Computed values

| crystal | symmetry | system | theory | remark | result |
|---|---|---|---|---|---|
| uncovered TiN(100) surface | - | reaction WF6 → WF5* + F* (dissociative adsorption), surface supercell of 1.16 nm² | RPBE//r2SCAN+rVV10 | not checked against measurements; its electronic state is in doubt; the path was followed in a higher electronic state | energy of reaction, from isolated reactants to product -2.70 eV |
| Si | Fd-3m | Cd on Si's site at the 30° Shockley partial, Burgers vector 1/6⟨112⟩, line along ⟨110⟩, glide plane (111), core structure: glide set, with its core atoms paired along the line, one defect per 15.4 Å of line | r²SCAN | - | d$_{min}$(Cd–X) in bulk, X = any neighboring atom, charge state -1 2.48 Å; q_Löwdin(Cd), bulk, defect charge -1 1.28 e; m$_{Hirshfeld}$(Cd) in the bulk, q = -1 0.14 Bohr magnetons |
| Q³ α-cristobalite SiO$_2$(101) surface (4.9 SiOH nm⁻²) | - | band of the umbrella of CH3 bonded to C (2 modes per cell) at the reacting site after the step O-SiMe3* + AlMe2(OiPr) → O-AlMe(OiPr)* + SiMe4 (earlier: SiMe3(NMe2) binds at O-H and loses NMe2 as HNMe2), simulation cell of 1.6 nm² | r2SCAN+rVV10 | such values missed their lab check in r2SCAN+rVV10; the product may have lower forms | ω$_{harm}$ (lowest mode of the band) 1383 cm-1; highest harmonic normal-mode frequency within the band 1400 cm-1; harmonic vibrational wavenumber for light polarised along the surface normal 1386 cm-1; harmonic wavenumber for an electric field parallel to the surface 1392 cm-1 |
| cubic AlP | - | P-site B, neutral charge state, spin moment 2 μ$_B$, defect density 1×10²⁰ cm⁻³ | PBEsol (partly with r2SCAN force constants) + T-matrix and Boltzmann transport | the same calculation in r2SCAN missed its lab check; leaves out scattering by the defect's spin or reorientation; rough, as its electronic state depends on the k-points | lattice thermal conductivity at 300 K with defect scattering from the mass difference only 73.3 W/(m K); LTC at 300 K with the defect modelled solely by changes in interatomic force constants 35.7 W/(m K) |
| C1 Mo1 | P-6m2, hexagonal | vanadium interstitial | RPBE on r2SCAN geometries | not checked against measurements | dissolution energy of V, referenced to bulk V 6.32 eV |
| reaction Ru(PhEt)(chd)(g) + 37/3 O3(g) → Ru(s) + 14 CO2(g) + 9 H2O(g) | - | PhEt: ethylbenzene, chd: 1,3-cyclohexadiene | rev-vdW-DF2 | this method missed its lab check, putting depositions too far uphill | electronic energy of reaction -93.01 eV; reaction free energy at 200 °C with each gas at 1 bar -99.06 eV; reaction free energy at 300 °C with each gas at 1 bar -100.43 eV; reaction free energy at 400 °C with each gas at 1 bar -101.78 eV |
| the gas-phase ligand exchange InH2Cl + SiH4 → InH3 + SiH3Cl | - | - | CCSD(T)//ωB97X-D3(BJ) | not checked against measurements; its basis overbinds saddles with such heavy atoms, so the barrier is probably too low | activation enthalpy at 298 K relative to the separated reactants on the singlet surface 78.0 kJ/mol |
| amorphous HfO2 with 6.7 F per nm² | - | ligand transfer F* + B(CH3)3 → CH3* + BF(CH3)2, which hands CH3 to a top Hf atom (originally bonded to 5 F and 1 O), 1.19 nm² cell | rev-vdW-DF2//r2SCAN+rVV10 | not checked against measurements; one patch of a glass that a learned potential made; the surface is metastable, as it has a lower form | adsorption energy before reaction (negative if bound) -0.46 eV; ΔE$_{rxn}$ (separated reactants → separated products) 0.70 eV; energy of the adsorbed product state with respect to the separated reactants 0.32 eV; E$_{des}$(product) 0.37 eV |